{"compound": "IGZO", "space_group": "#10", "system": "v_{Ga}-W_{In} associate, cations ordered, In site, first shell of 6 O with mean distance 2.19 Å, m_tot = 2 μB at q = +2 and 1 μB at q = +1", "method": "HISS", "remark": "this method missed its lab check", "trap level E_t − E_v (+1/+2) [eV]": 1.24, "trap depth E_c − E_t (+1/+2) [eV]": 2.80}
{"compound": "alpha-silicon nitride", "system": "Mn_{i}", "method": "r2SCAN with HSE06 band edges", "remark": "a lower state may be missing; less sure for a partly filled d or f shell; a charge may not be stable; an unsure finite-size correction; the carriers may be the host's own; the host's gap may be too narrow", "trap level E_t − E_v (−4/−3) [eV]": 5.96, "trap depth E_c − E_t (−4/−3) [eV]": 0.17}
{"compound": "cubic Y2O3", "space_group": "Ia-3", "system": "Cu on Y's site, on the Y site with 6 O neighbours at a mean 2.28 Å, net spin 1 μB at charge +1 and 2 μB at charge 0, in a metastable form at charge +1", "method": "HISS", "remark": "may be a broken-symmetry spin state; the host itself traps this carrier about as well; this method missed its lab check", "trap level E_t − E_v (0/+1) [eV]": 1.10, "trap depth E_c − E_t (0/+1) [eV]": 5.32}
{"compound": "Al3InAs4", "space_group": "#215", "system": "F_{As}, ordered alloy", "method": "HSE06 hybrid DFT", "remark": "a charge may not be stable", "trap level E_t − E_v (−2/0) [eV]": 1.97, "trap depth E_c − E_t (−2/0) [eV]": 0.18}
{"compound": "CuAu-I ordered InGaAs2", "space_group": "P-4m2", "system": "Cr on Ga's site, net spin 3 μB at charge 0 and 4 μB at charge -1", "method": "HISS", "remark": "this method missed its lab check", "trap level E_t − E_v (−1/0) [eV]": 0.28, "trap depth E_c − E_t (−1/0) [eV]": 0.66}
{"compound": "substrate-free 1L-BiOCl with one adsorbed Au atom", "method": "rev-vdW-DF2", "remark": "the same atoms are lower as another defect; its spin or shape changed in this method; such values missed their lab check", "trap level E_t − E_v (−1/+1) [eV]": 2.52, "trap depth E_c − E_t (−1/+1) [eV]": 0.24, "vacuum-aligned ε(+1/-1) [eV]": -5.14}
{"compound": "tetragonal lead titanate", "system": "Ba_{Ti}", "method": "r2SCAN with HSE06 band edges", "remark": "the host's gap is unsure; the carriers probably lie mostly on the host's atoms", "trap level E_t − E_v (−2/0) [eV]": 0.52, "trap depth E_c − E_t (−2/0) [eV]": 2.54}
{"compound": "rhombohedral YOF", "space_group": "R-3m", "system": "Rh on Y's site", "method": "G0W0 from r2SCAN + r2SCAN relaxation energies", "remark": "less sure for a partly filled d or f shell; the host's gap may be too narrow; not converged with the cell's size; not checked against measurements", "trap level E_t − E_v (+1/+2) [eV]": 1.99, "trap level E_t − E_v (−2/−1) [eV]": 4.32}
{"compound": "monoclinic HfO2", "space_group": "P21/c", "system": "Ba on Hf's site next to interstitial F, in its lowest form at each charge", "method": "HSE06 hybrid DFT", "remark": "not checked against measurements", "trap level E_t − E_v (−3/−1) [eV]": 2.22, "pressure derivative of the (-1/-3) level position above the valence-band maximum [meV/GPa]": 17, "rate of change with pressure of E_C − E_T for the (-1/-3) level [meV/GPa]": -16}
{"compound": "AlGa3P4", "space_group": "#215", "system": "W_{i}, ordered alloy", "method": "DD-RSH-CAM", "remark": "a lower state may be missing; spin-orbit coupling matters here, and is left out; less sure for a partly filled d or f shell; a charge may not be stable; this method missed its lab check", "trap level E_t − E_v (+2/+3) [eV]": 0.16, "trap depth E_c − E_t (+2/+3) [eV]": 2.21}
{"compound": "AlGaSb2", "space_group": "#115", "system": "O_{Sb}, ordered alloy", "method": "DD-RSH-CAM", "remark": "spin-orbit coupling matters here, and is left out; this method missed its lab check", "trap level E_t − E_v (−1/+1) [eV]": 0.54, "trap depth E_c − E_t (−1/+1) [eV]": 0.62}
{"compound": "HfZrO4", "space_group": "P-1", "system": "Ag on Zr's site, an ordered alloy", "method": "G0W0 from r2SCAN + r2SCAN relaxation energies", "remark": "less sure for a partly filled d or f shell; the host's gap may be too narrow; not converged with the cell's size; not checked against measurements", "trap level E_t − E_v (−2/−1) [eV]": 2.11, "trap level E_t − E_v (−3/−2) [eV]": 2.96}
{"compound": "trigonal Te", "space_group": "P3121", "system": "interstitial Li", "method": "HSE06 + a hydrogenic model with r2SCAN's band mass", "remark": "an unsure finite-size correction; a lower state may be missing; spin-orbit coupling matters here, and is left out; this method missed its lab check", "trap level E_t − E_v (0/+1) [eV]": 0.61}
{"compound": "sulfur atom replacing tellurium in a free-standing GaTe monolayer", "method": "dielectric-dependent range-separated hybrid r2SCAN", "remark": "the defect holds the carrier little better than the perfect sheet does; such values missed their lab check", "trap level E_t − E_v (0/+1) [eV]": 0.06, "trap depth E_c − E_t (0/+1) [eV]": 2.78, "vacuum-aligned ε(+1/0) [eV]": -6.03}
{"compound": "wurtzite aluminum nitride", "system": "Zn_{Al}-Be_{Al} associate, most stable geometry for each charge state", "method": "HSE06 hybrid DFT", "remark": "the pair may not be bound; not checked against measurements", "trap level E_t − E_v (−2/−1) [eV]": 1.74, "pressure derivative of the (-1/-2) level position above the valence-band maximum [meV/GPa]": 5, "rate of change with pressure of E_C − E_T for the (-1/-2) level [meV/GPa]": 39}
{"compound": "hexagonal La2O3", "space_group": "P-3m1", "system": "Be on La's site", "method": "r2SCAN with HSE06 band edges", "remark": "r2SCAN misplaces the host's 4f levels; the host's gap may be too narrow; the carriers probably lie mostly on the host's atoms; this method missed its lab check", "trap level E_t − E_v (+1/+2) [eV]": 0.86, "trap depth E_c − E_t (+1/+2) [eV]": 4.43, "trap level E_t − E_v (−1/+1) [eV]": 1.30, "trap depth E_c − E_t (−1/+1) [eV]": 3.98}
{"compound": "silicon atom replacing sulfur in a free-standing GaS monolayer", "method": "r2SCAN+rVV10+SOC", "remark": "such values missed their lab check", "trap level E_t − E_v (+1/+2) [eV]": -0.69, "trap depth E_c − E_t (+1/+2) [eV]": 3.49, "vacuum-aligned ε(+2/+1) [eV]": -7.18, "trap level E_t − E_v (0/+1) [eV]": 0.04, "trap depth E_c − E_t (0/+1) [eV]": 2.77, "vacuum-aligned ε(+1/0) [eV]": -6.46}
{"compound": "α-quartz SiO2", "space_group": "P3221", "system": "Sn on Si's site next to interstitial H, in its lowest form at each charge", "method": "HSE06 hybrid DFT", "remark": "not checked against measurements", "trap level E_t − E_v (0/+1) [eV]": 4.13, "pressure derivative of the (+1/0) level position above the valence-band maximum [meV/GPa]": 147, "rate of change with pressure of E_C − E_T for the (+1/0) level [meV/GPa]": -42}
{"compound": "diamond cubic silicon", "system": "Ge_{Si}-Au_{Si} associate, N↑ − N↓ equivalent to 3 μB at q = 0 and 2 μB at q = -1, higher-lying local minimum at q = -1", "method": "HSE06 hybrid DFT", "remark": "the spin is unsure; the pair isn't bound at some charges", "trap level E_t − E_v (−1/0) [eV]": 0.75, "trap depth E_c − E_t (−1/0) [eV]": 0.39}
{"compound": "orthorhombic antimony trisulfide", "system": "vanadium incorporated on the Sb sublattice, at the 4c position, 5 × S at ⟨d⟩ = 2.70 Å", "method": "HSE06 hybrid DFT", "remark": "less sure for a partly filled d or f shell; a charge may not be stable; this method missed its lab check", "trap level E_t − E_v (+1/+2) [eV]": 0.02, "trap depth E_c − E_t (+1/+2) [eV]": 1.81, "trap level E_t − E_v (−3/−1) [eV]": 1.59, "trap depth E_c − E_t (−3/−1) [eV]": 0.25}
{"compound": "Al4Sb3As", "space_group": "#215", "system": "H_{As}, ordered alloy", "method": "r2SCAN+rVV10 with HSE06 band edges", "remark": "spin-orbit coupling matters here, and is left out", "trap level E_t − E_v (0/+2) [eV]": 0.50, "trap depth E_c − E_t (0/+2) [eV]": 0.92}
{"compound": "ferroelectric lithium niobate", "space_group": "#161", "system": "Au_{i}", "method": "DD-RSH-CAM", "remark": "a lower state may be missing; spin-orbit coupling matters here, and is left out; less sure for a partly filled d or f shell; the guest may have taken a host atom's site; this method missed its lab check", "trap level E_t − E_v (+1/+3) [eV]": 2.92, "trap depth E_c − E_t (+1/+3) [eV]": 3.27}
{"compound": "magnesium aluminate spinel", "system": "Au_{i}", "method": "DD-RSH-CAM", "remark": "a lower state may be missing; spin-orbit coupling matters here, and is left out; less sure for a partly filled d or f shell; the host's gap may be too wide; this method missed its lab check", "trap level E_t − E_v (+2/+3) [eV]": 2.52, "trap depth E_c − E_t (+2/+3) [eV]": 6.71, "trap level E_t − E_v (+1/+2) [eV]": 2.95, "trap depth E_c − E_t (+1/+2) [eV]": 6.29, "trap level E_t − E_v (−1/+1) [eV]": 7.07, "trap depth E_c − E_t (−1/+1) [eV]": 2.16}
{"compound": "Al7ScN8", "space_group": "#8", "system": "As_{i}, ordered alloy", "method": "DD-RSH-CAM", "remark": "a lower state may be missing; not converged with the cell's size; this method missed its lab check", "trap level E_t − E_v (−1/0) [eV]": 3.65, "trap depth E_c − E_t (−1/0) [eV]": 2.36}
{"compound": "hafnon (hafnium silicate)", "system": "N_{O}, N↑ − N↓ equivalent to 1 μB at q = +2 and 0 μB at q = +1, higher-lying local minimum at q = +2", "method": "HSE06 hybrid DFT", "remark": "one charge is never the lowest (negative U); the same atoms are lower as another defect; the spin is unsure", "trap level E_t − E_v (+1/+2) [eV]": 0.95, "trap depth E_c − E_t (+1/+2) [eV]": 6.29}
{"compound": "Ge4Se3S", "space_group": "#2", "system": "Re_{Ge}, ordered alloy, 2i site coordinated by 1 S and 2 Se, mean distance 2.53 Å", "method": "r2SCAN+rVV10 with HSE06 band edges", "remark": "spin-orbit coupling matters here, and is left out; less sure for a partly filled d or f shell", "trap level E_t − E_v (0/+1) [eV]": 0.21, "trap depth E_c − E_t (0/+1) [eV]": 1.24, "trap level E_t − E_v (−1/0) [eV]": 0.53, "trap depth E_c − E_t (−1/0) [eV]": 0.93}
{"compound": "α-Al2O3", "space_group": "R-3c", "system": "Pt on Al's site, in its lowest form at each charge", "method": "DD-r2SCAN", "remark": "not checked against measurements", "trap level E_t − E_v (−1/0) [eV]": 5.70, "pressure derivative of the (0/-1) level position above the valence-band maximum [meV/GPa]": 22, "rate of change with pressure of E_C − E_T for the (0/-1) level [meV/GPa]": 28}
{"compound": "sinoite (disilicon dinitride oxide)", "system": "Ti_{Si}, net magnetization 0 μB (q = 0), 1 μB (q = -1)", "method": "r2SCAN meta-GGA", "remark": "this method missed its lab check", "trap level E_t − E_v (−1/0) [eV]": 3.92, "trap depth E_c − E_t (−1/0) [eV]": 1.71}
{"compound": "β-silicon carbide", "system": "Si_{C}, net magnetization 1 μB (q = +1), 0 μB (q = 0)", "method": "HISS", "remark": "this method missed its lab check", "trap level E_t − E_v (0/+1) [eV]": 0.49, "trap depth E_c − E_t (0/+1) [eV]": 2.26}
{"compound": "Hf_B defect in a freestanding h-BN monolayer", "method": "r2SCAN+rVV10", "remark": "such values missed their lab check", "trap level E_t − E_v (0/+1) [eV]": 1.40, "vacuum-aligned ε(+1/0) [eV]": -4.64}
{"compound": "cubic gallium arsenide", "system": "v_{As}-Si_{As} associate, N↑ − N↓ equivalent to 1 μB at q = -1 and 0 μB at q = -2, higher-lying local minimum at q = -1", "method": "HISS", "remark": "one charge is never the lowest (negative U); the pair isn't bound at some charges; this method missed its lab check", "trap level E_t − E_v (−2/−1) [eV]": 1.28, "trap depth E_c − E_t (−2/−1) [eV]": 0.44}
{"compound": "a-SiOₓ with x = 1.5 and one extra Ge atom", "system": "average of the lowest-energy sites of the cells", "method": "HSE06 on r2SCAN geometries", "remark": "not checked against measurements; the glass is a bond-switching model; charge or spin leaves the guest in some cells", "trap level E_t − E_v (+1/+2) [eV]": 0.10, "trap level E_t − E_v (0/+1) [eV]": 0.81}